Computed values

tetragonal AgIn2AsS2 in I-4m2, under 1 GPa pressure | PBEsol+D3 (remark: without LO-TO splitting) | highest Γ-point phonon frequency 309 cm^-1
rhombohedral Au2SnGeBr6 in R-3 | MACE-MPA-0+D3(BJ) (machine-learned potential) (remark: without LO-TO splitting) | highest Γ-point phonon frequency 158 cm^-1
Ti3Ag in Pm-3n, -3% biaxial strain in the (001) plane | HSE | DOS near EF (about ±0.2 eV) 0.663 states/eV per atom | strain-induced change in total energy 23.70 meV atom⁻¹ | average of the two in-plane principal stresses (tension taken as positive) -8.551 GPa
orthorhombic In4GaP4As in Imm2 | r²SCAN | a 4.132 angstrom | lattice parameter b 4.133 angstrom | unit-cell edge length c 29.41 angstrom | theoretical density 4.814 g cm⁻³ | ⟨dNN⟩ 2.518 angstrom